At the r²SCAN level, F on C's site next to Sc on Si's site in 4H-SiC in P63mc (4H polytype, charge 0, on the C site with 4 Si at 1.89 Å and the Si site with 4 C at 1.89 to 1.90 Å) (remark: such values missed their lab check) shows an initial-state C 1s BE shift vs. pristine bulk (one atom, 5.0 Å from defect center) of 0.34 eV.